Computed values

AgAuO2 (space group R-3m) by LDA (remark: doubtful: it includes the strain energy of another functional's geometry) -> E_form 0.0 eV/atom
Sn2GeSi5 (space group Imm2) by SevenNet-l3i5 (machine-learned potential) -> E_form 0.2 eV/atom
Mg2HgSe2Te (space group Cm) by PET-MAD-S 1.6 (machine-learned potential) -> E_form -0.9 eV/atom
CdBa2Se2F2 (space group P-4m2) by PBEsol -> E_form -2.4 eV/atom
Ga2ZnPo4 (space group Aem2) by r2SCAN (remark: doubtful: it includes the strain energy of another functional's geometry) -> E_form -0.3 eV/atom
TaZrSrBaO6 (space group P42/mmc) by HSE06 (remark: doubtful: it includes the strain energy of another functional's geometry) -> E_form -3.2 eV/atom
Ni4Fe3W (space group I4/mmm) by MACE-MPA-0 (machine-learned potential) -> E_form 0.0 eV/atom
RuV7 (space group I4/mmm) by r2SCAN -> E_form -0.2 eV/atom
Cs2Li2NiPdSe4 (space group Pmm2) by HSE06 -> E_form -0.9 eV/atom
Hf3Zr2C4N (space group R3m) by rMS-RPBEl (remark: doubtful: it includes the strain energy of another functional's geometry) -> E_form -1.1 eV/atom
SnAu3 (space group Fm-3m) by HSE06 -> E_form 0.0 eV/atom
Cd2Ag2ScLaSb4 (space group P3m1) by SCAN (remark: doubtful: it includes the strain energy of another functional's geometry) -> E_form -0.5 eV/atom